Simulation summary

Compound  Case  Functional  Intrinsic atomic orbital charge on the central Si [e]  Intrinsic atomic orbital charge on the leaving Si [e]
third transition state in the aqueous cleavage of the Si-Si bond of Si(OH)3-SiH2PH2 (a cluster model of phosphorus-doped silicon) by OH⁻  3 further explicit waters, etchant at 1 mol/L, associative path; at this point: H transfer  ωB97M-V/SMD//B3LYP-D4  1.91  0.03